DFT results

When a neutral Cu-on-Al antisite (CuAl) in ordered CuGa0.5Al0.5Te2 in No. 121 (32-atom cell, from the pure elements) is calculated with r2SCAN (remark: doubtful), the defect formation energy is 1.13 eV. We ran HSE06 on a neutral missing Y atom (VY) in YScInN3 in No. 129 (48-atom cell, from the pure elements) (remark: doubtful: it includes the strain energy of another functional's geometry) and found that its defect formation energy is 10.87 eV. When a neutral O vacancy (site 3 of 3) in UCd2O5 in C2/c (32-atom cell, from the pure elements) is calculated with r2SCAN (remark: doubtful: it includes the strain energy of another functional's geometry), the defect formation energy is 3.57 eV. When a neutral missing Ti atom (VTi) (site 2 of 3) in Ti7Co3 in No. 186 (40-atom cell, Ti-rich) is calculated with r2SCAN, the defect formation energy is 2.28 eV. When a neutral missing Th atom (VTh) in ThOs2 in No. 227 (24-atom cell, Os-rich) is calculated with HSE06 (remark: doubtful: it includes the strain energy of another functional's geometry), the defect formation energy is 2.88 eV. When a neutral Ga-on-Ir antisite (GaIr) in Ti3Ir2CuGaAl2 in No. 38 (27-atom cell, from the pure elements) is calculated with LDA (remark: doubtful: it includes the strain energy of another functional's geometry), the defect formation energy is 1.35 eV. When a neutral missing Nb atom (VNb) in Sr2NbO4 in No. 139 (35-atom cell, from the pure elements) is calculated with MACE-MPA-0 (machine-learned potential), the defect formation energy is 1.20 eV. When a neutral Ag self-interstitial (Ag_i) in AgBiOSe in No. 129 (32-atom cell, from the pure elements) is calculated with PBEsol, the defect formation energy is 1.97 eV. We ran PBEsol on a neutral Pb-on-S antisite (PbS) (site 3 of 3) in ordered PbS0.625Se0.125Te0.25 in No. 10 (32-atom cell, from the pure elements) and found that its defect formation energy is 2.80 eV. When a neutral S vacancy (next to 1 Hf and 2 Zr) in HfZr3S4Se4 in P3m1 (36-atom cell, from the pure elements) is calculated with N12 (remark: doubtful: it includes the strain energy of another functional's geometry), the defect formation energy is 2.78 eV. We ran r2SCAN on a neutral P-on-As antisite (PAs) in ordered Ga0.25Al0.75P0.5As0.5 in No. 35 (32-atom cell, from the pure elements) and found that its defect formation energy is -0.21 eV. When a neutral Al vacancy (site 1 of 4) in ScInAl2N4 in P3m1 (48-atom cell, from the pure elements) is calculated with HSE06 (remark: doubtful: it includes the strain energy of another functional's geometry), the defect formation energy is 9.12 eV.